{"formula": "gaseous TiI2⁻", "case": "quartet, anion of: titanium diiodide", "xc": "ωB97X-D3(BJ)", "remark": "a ground state's spin is unsure", "centre-to-ligand Ti–I distance [Å]": 2.715, "I-Ti-I bond angle [degrees]": 180}
{"formula": "first-order saddle point along the gas-phase abstraction path from TiI4 + CH3 to TiI3 + CH3I", "case": "S = 1/2 pathway", "xc": "ωB97X-D3(BJ)", "r_Ti–I (breaking bond) [Å]": 2.61, "Mayer bond order of the breaking Ti–I bond": 0.88, "d(C–I) of the forming bond [Å]": 2.44, "Mayer bond order (MBO) of the C–I bond being formed": 0.56}
{"formula": "the transition state of the gas-phase protolysis TiI4 + HCOOH → Ti(HCOO)I3 + HI", "case": "singlet path", "xc": "ωB97X-D3(BJ)", "r_Ti–I (breaking bond) [Å]": 2.97, "Mayer bond order of the breaking Ti–I bond": 0.48, "r_H–O (breaking bond) [Å]": 1.59, "Mayer bond order of the breaking H–O bond": 0.15, "d(Ti–O) of the forming bond [Å]": 1.85, "Mayer bond order (MBO) of the Ti–O bond being formed": 0.75}